[HSE06 ΔSCF] Al2O3 on (0001)-oriented Al0.25Ga0.75N, O atom (bonded to 3 Al at 1.76 to 1.86 Å; 2.5 Å from the defect's centre; 2.9 Å into the amorphous Al2O3 from the interface at the N face (000-1) of Al0.25Ga0.75N) at an O vacancy (charge +2; 1.1 Å into the amorphous Al2O3 from the interface at the N face (000-1) of Al0.25Ga0.75N) in a stack (remark: atoms' shifts narrowly missed their lab check; one small model of the interface; the glass has partly ordered; includes a wider rearrangement of the stack): O 1s CLS vs. mean BE inside defect-free a-Al2O3 = 1.19 eV
[RPBE//rev-vdW-DF2] reaction Ru(dmpd)2* + H* → Ru(dmpd)* + Hdmpd* on Ru(10-11), Hdmpd: 2,4-dimethyl-1,3-pentadiene, dmpd: 2,4-dimethylpentadienyl (remark: this method puts whole depositions too far uphill): reaction energy relative to isolated adsorbed species, without coadsorbate interactions = -2.97 eV
[transition-state theory on ωB97M(2)//PBE0-D3(BJ)] the gas-phase reaction B(NHMe)3 → BH(NHMe)2 + HN=CH2 (remark: not checked against measurements): lg(k∞/s⁻¹) at T = 200 °C = -23.0, lg(k∞/s⁻¹) at T = 300 °C = -16.7, lg(k∞/s⁻¹) at T = 400 °C = -12.3
[HSE06 on r²SCAN geometries] InGaZnO4 (amorphous, quench rate = 270 K/ps), Ga atom (bonded to 4 O; 2.78 Å from the defect) at interstitial H (charge -1; as H on metal; nearest metals Ga at 1.6 Å, Ga at 2.2 Å, In at 2.2 Å, Ga at 2.8 Å and Zn at 3.0 Å) (remark: such values missed their lab check; a learned potential made the glass; usually not the lowest form at this charge; the sign means little, as η is near 1): ⁷¹Ga NMR quadrupolar coupling parameter C_Q = -14.7 MHz
[r²SCAN+rVV10 on rescaled rev-vdW-DF2 geometries] single Ga dopant replacing a host atom 4.6 Å under the W(100) surface (remark: the same calculation in rev-vdW-DF2 missed its lab check on pure metals): reaction energy of Ga-for-W substitution by GaH3 gas, with 3/2 H2(g) and solid W as by-products = -0.49 eV
[r²SCAN] diamond cubic Si [Fd-3m], C on Si's site next to Zn on Si's site, net spin 2 μB at charge 0 and 1 μB at charge -1 (remark: the spin is unsure; depends on the cell's size; such energies were too low in their lab check): vertical optical ionization energy, electron to the conduction band, initial charge state -1 = 0.67 eV, vertical optical emission energy, defect to valence band, charge -1 before capture = 0.10 eV
[ωB97M-V with measured sublimation enthalpies and rev-vdW-DF2's formation energy of the solid] reaction Ta(CH3O)5(g) + 2 SiH2Cl2(g) → TaSi2(s) + 5 CO(g) + 15/2 H2(g) + 4 HCl(g) (remark: this method missed its lab check): ΔH_rxn(298 K) = 10.24 eV
[r²SCAN+rVV10] free-standing (-111) slab of monoclinic (P21/c) ZrO2 with 5 cation layers, HCl coverage of 1 per 44 Å² on each side (remark: not checked against measurements): average bond length d_avg in cation layer 1 from the surface (mean of both sides of the slab) = 2.157 Å, average bond length d_avg in cation layer 2 from the surface (mean of both sides of the slab) = 2.144 Å, average bond length d_avg in cation layer 3 from the surface (mean of both sides of the slab) = 2.143 Å
[rev-vdW-DF2] Si2Cl6(a) → SiCl2SiCl3(a) + Cl(a) step on the C49-TiSi2(021) slab terminated by Si (bulk cell with a < c < b) (remark: not checked against measurements): reaction energy relative to isolated adsorbed species, without coadsorbate interactions = -1.21 eV
[rev-vdW-DF2] CHCHCHC(C)CH adsorbed on Ni-terminated δ-Ni2Si(100) (axes b < a < c): net Bader charge of the adsorbate = -2.56 e, adsorbate-induced work function change, one adsorbate per 1.05 nm² = -0.43 eV, harmonic ν_max of the adsorbate = 3066 cm⁻¹
[B3LYP-D4/C-PCM] the second transition state in the aqueous cleavage of the Si-O bond of SiH2(OSiH3)-OSiH3 (a cluster model of hydrogen silsesquioxane) by HF, 3 further explicit waters, etchant at 1 mol/L, associative path; at this point: Si-O breaks and 2 H transfers: Si–O_LG distance (LG: leaving group) = 1.816 Å, imaginary frequency magnitude = 480 cm⁻¹
[scalar-relativistic r²SCAN] neutral Fe atom interacting with a neutral Tl atom in vacuum, lowest unrestricted SCF solution located: ⟨S**2⟩ at r = 0.8 Å = 0.78, ⟨S**2⟩ at r = 0.9 Å = 1.10, ⟨S**2⟩ at r = 1 Å = 8.76, ⟨S**2⟩ at r = 1.1 Å = 8.76, ⟨S**2⟩ at r = 1.2 Å = 8.76, ⟨S**2⟩ at r = 1.3 Å = 1.81
[HSE06-D3(BJ)//r²SCAN+rVV10] CoCl2(10-14) surface, reaction Co(acac)2* → Co vacancy + Co(acac)2(g) at a top Co atom (originally bonded to 5 Cl), cell area 1.49 nm² (remark: not checked against measurements; another spin state is close in energy): energy to desorb the etch product = 1.91 eV
[r²SCAN+rVV10] amorphous HfO2 with 6.7 OH/nm², reaction O-H* + HfCl4 → O-HfCl3* + HCl at a full inhibitor layer of iodoethane (bound by EtI → C2H5* + I*; 1.7 per nm²), supercell area of 1.19 nm² (remark: not checked against measurements; one patch of a glass that a learned potential made): ΔE_TS (vs. separated reactants) = -0.54 eV, E_TS − E_IS, with the adsorbed state as initial state (IS) = 1.20 eV, inhibitor-induced shift in transition-state energy (inhibited minus uninhibited surface, each at its best site) = 1.11 eV, ΔE_r for forming the adsorbed products from the non-interacting reactants = -0.72 eV, E(separated products) − E(separated reactants) = -0.54 eV
[scalar-relativistic Hartree-Fock] neutral Rh atom interacting with a neutral Re atom in vacuum, lowest-energy electronic solution found, vs. two non-interacting atoms (remark: not checked against measurements): two-body interaction energy at 0.4 Å separation = 7632.7 eV, two-body interaction energy at 0.45 Å separation = 5286.9 eV, two-body interaction energy at 0.5 Å separation = 3732.5 eV, two-body interaction energy at 0.6 Å separation = 2008.0 eV, two-body interaction energy at 0.7 Å separation = 1149.6 eV, two-body interaction energy at 0.8 Å separation = 669.9 eV
[RPBE ΔSCF on r²SCAN+rVV10 geometries] clean TiN(100), O atom (in C5H2F5O2; bonded to C, and to Ti of the surface; accepting an H bond from O) of reacted hexafluoroacetylacetone (enol) (split into C5H2F5O2 (on Ti) and F (on Ti)), coverage 0.86 × 10¹⁴ cm⁻² (remark: its lab check passed, but had no case like this; other products may be lower): O 1s core-level binding energy relative to E_F (calibrated against one experimental peak) = 531.90 eV